Calculated properties

Calculations on the band of the antisymmetric Mo-N stretch of N bonded to two C and two Mo (mixed with the skeletal bend at N bonded to two C and two Mo; one mode per cell) at the reacting site before the step NMe2* → NMe* + CH3* (earlier: NMe2 is adsorbed alone) on adsorbate-free Mo(110) (1.1 nm² supercell) with rev-vdW-DF2 (remark: such values missed their lab check in r2SCAN+rVV10) yield a harmonic wavenumber of 387 cm-1.